Calculated properties

- La2Lu2Hf3O12 in No. 1, spin polarisation off: DFT-PBE mass density 8.60 g cm⁻³, cohesive energy 7.31 eV atom⁻¹
- LaSc2AcO6 in No. 26: DFT-PBE mass density 6.62 g cm⁻³, energy above the lowest-energy combination of other phases 4 meV/atom, cohesive energy 6.99 eV atom⁻¹
- FeF2 in P31m: DFT-PBE mass density 3.54 g cm⁻³, cohesive energy 4.25 eV atom⁻¹; vs observed: FeF2 (P42/mnm): cohesive energy = 4.29 eV per atom (heats of formation); FeF2 (rutile, P42/mnm): density = 4.28 g/cm³
- LiPb2O2Cl in No. 36: r2SCAN+rVV10 mass density 6.45 g cm⁻³, cohesive energy 4.00 eV atom⁻¹
- V2MoN3 in No. 166: DFT-PBE mass density 7.32 g cm⁻³, energy above the lowest-energy combination of other phases 26 meV/atom, cohesive energy 6.37 eV atom⁻¹, total DOS at the Fermi energy 0.30 per eV per atom
- BaVHO2 in P4/mmm: r2SCAN+U+rVV10 mass density 5.93 g cm⁻³, energy above the lowest-energy combination of other phases -77 meV/atom
- Tl2ZnFe(CN)6 in No. 225: r2SCAN+rVV10 mass density 4.23 g cm⁻³, energy above the lowest-energy combination of other phases 193 meV/atom, cohesive energy 5.27 eV atom⁻¹
- La(CN2)I in No. 11: r2SCAN+rVV10 mass density 5.10 g cm⁻³, cohesive energy 5.76 eV atom⁻¹
- WReOs7Pd in No. 38: DFT-PBE mass density 20.65 g cm⁻³, energy above the lowest-energy combination of other phases 50 meV/atom, cohesive energy 7.89 eV atom⁻¹, total DOS at the Fermi energy 0.58 per eV per atom
- CoMnI in F-43m: r2SCAN+rVV10 mass density 7.74 g cm⁻³, cohesive energy 2.90 eV atom⁻¹, total DOS at the Fermi energy 0.08 per eV per atom
- KCrF3 in No. 152: r2SCAN+U mass density 3.37 g cm⁻³, energy above the lowest-energy combination of other phases 45 meV/atom
- Ni2Se3S in No. 148: r2SCAN+rVV10 mass density 6.16 g cm⁻³, cohesive energy 3.85 eV atom⁻¹
- SrNiO2 in No. 63: DFT (r2SCAN) mass density 5.36 g cm⁻³, cohesive energy 5.08 eV atom⁻¹
- V2MoO6 in No. 12: r2SCAN+U mass density 5.22 g cm⁻³, energy above the lowest-energy combination of other phases 7 meV/atom, total DOS at the Fermi energy 0.16 per eV per atom
- CsNa2Pb2Cl7 in No. 123: DFT (r2SCAN) mass density 3.78 g cm⁻³, energy above the lowest-energy combination of other phases 57 meV/atom, cohesive energy 3.20 eV atom⁻¹
- Y2Fe3Pt in R-3m: DFT-PBE mass density 8.78 g cm⁻³, energy above the lowest-energy combination of other phases 74 meV/atom, cohesive energy 5.17 eV atom⁻¹, total DOS at the Fermi energy 0.65 per eV per atom
- TlCoCl3 in No. 167: r2SCAN+U mass density 5.22 g cm⁻³, energy above the lowest-energy combination of other phases 27 meV/atom
- Be3Sc2O3(BO3)2 in No. 146: DFT (r2SCAN) mass density 3.20 g cm⁻³, energy above the lowest-energy combination of other phases 128 meV/atom, cohesive energy 6.62 eV atom⁻¹
- NaCl-type HoAs: DFT-PBE mass density 8.21 g cm⁻³, energy above the lowest-energy combination of other phases -376 meV/atom, total DOS at the Fermi energy 0.11 per eV per atom
- beta-Nb2C in P-31m: DFT-PBE mass density 7.77 g cm⁻³, energy above the lowest-energy combination of other phases 10 meV/atom, cohesive energy 7.79 eV atom⁻¹, total DOS at the Fermi energy 0.40 per eV per atom; vs observed: Nb2C (hexagonal, P63/mmc): cohesive energy = 8.1 eV per atom (atomization energy from thermochemical data at 298 K); Nb2C (phase not stated): density = 7.8 g/cm³
- LaRhBi in No. 216: DFT (r2SCAN) mass density 9.28 g cm⁻³, cohesive energy 4.70 eV atom⁻¹, total DOS at the Fermi energy 1.85 per eV per atom
- NaNi3F12 in No. 2: r2SCAN+U mass density 3.85 g cm⁻³
- SnP4F2 in Pm: optB86b-vdW mass density 3.51 g cm⁻³, energy above the lowest-energy combination of other phases 78 meV/atom
- NdAgTe2 in No. 164: DFT (r2SCAN) mass density 6.93 g cm⁻³, energy above the lowest-energy combination of other phases 34 meV/atom
- NaYSi2O6 in P21/c: DFT (r2SCAN) mass density 3.30 g cm⁻³, energy above the lowest-energy combination of other phases 5 meV/atom, cohesive energy 6.32 eV atom⁻¹
- Na2Sr(OH)2S·6H2O in No. 8: r2SCAN+rVV10 mass density 2.08 g cm⁻³, energy above the lowest-energy combination of other phases 68 meV/atom, cohesive energy 3.65 eV atom⁻¹
- Mg2CoO4 in No. 227: r2SCAN+U mass density 3.96 g cm⁻³, energy above the lowest-energy combination of other phases 138 meV/atom
- RbNiFeF6 in No. 47: r2SCAN+U mass density 4.12 g cm⁻³, energy above the lowest-energy combination of other phases 52 meV/atom
- Rb2LiScSb2 in P-4m2: DFT (r2SCAN) mass density 3.80 g cm⁻³, energy above the lowest-energy combination of other phases -47 meV/atom, cohesive energy 2.88 eV atom⁻¹
- Mn2TcO4 in No. 74: r2SCAN+U mass density 5.37 g cm⁻³, energy above the lowest-energy combination of other phases -27 meV/atom
- K4MgP2 in R-3m: DFT (r2SCAN) mass density 1.58 g cm⁻³, energy above the lowest-energy combination of other phases 78 meV/atom, cohesive energy 2.18 eV atom⁻¹
- Li2NbO2F in P63/mmc: DFT (r2SCAN) mass density 4.81 g cm⁻³, energy above the lowest-energy combination of other phases 3 meV/atom, cohesive energy 5.48 eV atom⁻¹